First-principles data

Task: estimate the r2SCAN result for LaHfNbO6 in P-31c (under biaxial strain of -0.5% in the (0001) plane).
Answer: softest optical mode frequency at q = 0 (negative if unstable) 66.07 1/cm, direction-averaged optical dielectric constant 4.304, orientationally averaged refractive index in the long-wavelength limit 2.075 and signed birefringence (nε − nω) -0.171

Task: estimate the HSE06 result for gamma-CuTi-type TiAg (shear strain of +3.6% between the [100] and [001] directions) (remark: without LO-TO splitting).
Answer: top zone-centre optical mode 319 1/cm

Q: What does LDA give for half-Heusler TiPtGe in F-43m (-0.8% biaxial strain in the (001) plane)?
A: The calculated band gap is 0.8 eV.

Q: What does HSE06+D3(BJ) give for Sb2OSTe in C2/m?
A: The electron effective mass m* is 0.27 mₑ.

Q: What does r2SCAN give for tellurium dioxide (TeO2) in C2?
A: The b-axis lattice constant is 4.660 angstrom, the cell length c is 5.362 angstrom, the D_calc is 5.550 g cm⁻³, the average nearest-neighbor distance ⟨dNN⟩ is 1.885 angstrom, the angle β between the conventional lattice vectors a and c is 95.52 deg and the distance from tellurium to the furthest atom in its first coordination sphere is 1.974 angstrom.
Experimentally, TeO2 (paratellurite, P41212) has a density of 5.99 g/cm³ (298 K).

Task: estimate the PBEsol result for YGaAs2 in P-4m2 (remark: doubtful: the cell is unstable against strain in DFT).
Answer: elastic constant C11 81.79 GPa, elastic constant C12 26.85 GPa, elastic constant C13 48.23 GPa, elastic constant C33 98.45 GPa and elastic constant C44 -20.44 GPa

Q: What does LDA give for Zn2SeTe in Pmmn?
A: The cell volume per atom is 20 Å^3/atom.

Q: What does rSCAN give for PtSn4 in Ccce?
A: The D(E) averaged from about 0.4 eV below to about 0.4 eV above EF is 0.318 states/eV per atom.